DFT results

r²SCAN+rVV10 gives C36H30As2N2O4Pd (space group P-1) a computed least direct gap of 3.04 eV.
r²SCAN gives (C<sub>4</sub>H<sub>4</sub>N<sub>2</sub>)(C<sub>6</sub>H<sub>2</sub>O<sub>2</sub>F<sub>4</sub>) (space group P-1) a r2SCAN gap without the coupling of 1.82 eV.